{"formula": "gas-phase reaction In(NEt2) → InH + EtN=CHMe", "xc": "r2SCAN-D4//PBE0-D3(BJ)", "remark": "not checked against measurements", "enthalpy change of the reaction at 298 K [kJ/mol]": 138.3}
{"formula": "the gas-phase reaction GeCl3(NHEt) → GeCl3(NH2) + C2H4", "xc": "CCSD(T)//PBE0-D3(BJ)", "remark": "not checked against measurements", "enthalpy change of the reaction at 298 K [kJ/mol]": 68.4}
{"formula": "the gas-phase reaction MoO2Br2 + HOSiH2OSiH2OH → MoO(OSiH2OSiH2OH)(OH)Br2", "case": "second reactant: a molecular model of a pair of neighbouring silanols; surface modeled: silica", "xc": "PBE0-D3(BJ)//ωB97X-D3(BJ)", "remark": "not checked against measurements; the new group bends back onto the metal, which a surface may not allow", "ΔH of reaction at 298 K [kJ/mol]": -48.2}
{"formula": "gas-phase reaction ZnMe(NMe2) → ZnHMe + MeN=CH2", "xc": "PBE0-D3(BJ)", "remark": "not checked against measurements", "enthalpy change of the reaction at 298 K [kJ/mol]": 112.0, "reaction entropy at 298 K and 1 bar [J/(mol K)]": 141}
{"formula": "gas-phase reaction Al(CH2CHCH2)Cl2 → AlHCl2 + CH2CCH2", "xc": "optB88-vdW//PBE0-D3(BJ)", "remark": "not checked against measurements", "molar reaction enthalpy at 298 K [kJ/mol]": 150.0}
{"formula": "gas-phase reaction Ag(Me-amd) + H2O → Ag(OH) + HMe-amd", "case": "Me-amd: N,N'-dimethylacetamidinato", "xc": "PBE0-D3(BJ)", "remark": "not checked against measurements", "enthalpy change of the reaction at 298 K [kJ/mol]": 49.1, "reaction entropy at 298 K and 1 bar [J/(mol K)]": 16}
{"formula": "gas-phase reaction SbH2F → SbH + HF", "xc": "ωB97M(2)//PBE0-D3(BJ)", "remark": "not checked against measurements", "enthalpy change of the reaction at 298 K [kJ/mol]": 121.9}
{"formula": "the gas-phase reaction Al(N(CH3)2)F2 → AlF2 + N(CH3)2", "xc": "ωB97M-V//PBE0-D3(BJ)", "remark": "not checked against measurements", "molar reaction enthalpy at 298 K [kJ/mol]": 395.3}
{"formula": "gas-phase reaction Rh(MeCp)(chd) → Rh(cyclo[CH2CHCHCHCHCH]) + cyclo[C(CH3)CHCH2CHCH]", "case": "chd: 1,3-cyclohexadiene", "xc": "ωB97M(2)//PBE0-D3(BJ)", "remark": "not checked against measurements; a ground state's spin is unsure", "molar reaction enthalpy at 298 K [kJ/mol]": 387.7}
{"formula": "gas-phase ligand-exchange reaction MoCl5 + AlH(CH3)2 → MoHCl4 + Al(CH3)2Cl", "xc": "PW6B95-D3(BJ)//ωB97X-D3(BJ)", "remark": "not checked against measurements", "ΔH of reaction at 298 K [kJ/mol]": -111.7}
{"formula": "gas-phase reaction between MoCl5 and SiF2 yielding the insertion product Mo(SiClF2)Cl4", "xc": "PBE0-D3(BJ)//ωB97X-D3(BJ)", "remark": "the same calculation in ωB97M-V missed its lab check on transition metals' reaction enthalpies", "ΔH of reaction at 298 K [kJ/mol]": -194.5}
{"formula": "the gas-phase reaction cyclo[C(CH3)(SiCl3)CHCHCHCH] → cyclo[C(CH2)CHCHCHCH] + SiHCl3", "xc": "r2SCAN-D4//PBE0-D3(BJ)", "remark": "not checked against measurements", "molar reaction enthalpy at 298 K [kJ/mol]": 131.2}